Pd13S3 in Fd-3m, No. 227 was studied in r2SCAN meta-GGA, where its mean net atomic charge of Pd from Bader analysis equals 0.06 e and its mean net atomic charge of S from Bader analysis equals -0.26 e.

IrP2 in P2_1/c, No. 14 was studied in r2SCAN meta-GGA, where its mean net atomic charge of Ir from Bader analysis equals -0.09 e and its mean net atomic charge of P from Bader analysis equals 0.05 e.

SrLa2As3 in P-3m1, No. 164 was studied in r2SCAN+rVV10, where its mean net atomic charge of Sr from Bader analysis equals 1.43 e, its mean net atomic charge of La from Bader analysis equals 1.66 e and its mean net atomic charge of As from Bader analysis equals -1.58 e.

LiNdGe in P-62m, No. 189 was studied in r2SCAN meta-GGA, where its mean net atomic charge of Li from Bader analysis equals 0.85 e, its mean net atomic charge of Nd from Bader analysis equals 1.40 e and its mean net atomic charge of Ge from Bader analysis equals -2.24 e.